First-principles data

| Crystal | Theory | Theoretical lowest direct band-gap energy E_dir [eV] |
|---|---|---|
| wurtzite CuH | PBEsol | 1.371 |